DFT results

PBEsol run on Ga2AsN (P-4m2) finished: calculated density = 5.779 g/cc, mean nearest-neighbour (NN) spacing = 2.133 Å, average distance between As and its 4 nearest neighbours = 2.368 Å, average distance between N and its 4 nearest neighbours = 2.055 Å
PBEsol run on osbornite (titanium nitride) finished: calculated density = 5.531 g/cc, mean nearest-neighbour (NN) spacing = 2.102 Å, unit-cell parameter a = 4.204 Å, average N-site bond length (6 nearest neighbors) = 2.102 Å; vs experimental value: density = 5.4 g/cm³ (cubic, 293 K), a = 4.235 Å (NaCl type)